r²SCAN predicts that amorphous Hf54La32Ti14 oxide (remark: a learned potential made the glass) has a zero-frequency dielectric constant of 19.8. r²SCAN predicts that amorphous tantalum pentoxide (remark: a learned potential made the glass) has a zero-frequency dielectric constant of 22.4. r²SCAN predicts that amorphous Si39Sr39Mg22 oxynitride with 23% N (remark: a learned potential made the glass) has a ΔE_form of -2.62 eV per atom. r²SCAN gives a-Si-Y-Al-O-N (cation ratio Si:Y:Al = 50:33:17, N/(N+O) = 0.32) (remark: a learned potential made the glass) a zero-frequency dielectric constant of 10.8.